First-principles data

* In2Ga3Al3N8 (space group Pm), -1% biaxial strain in the (001) plane: r²SCAN conduction-band effective mass 0.22 m0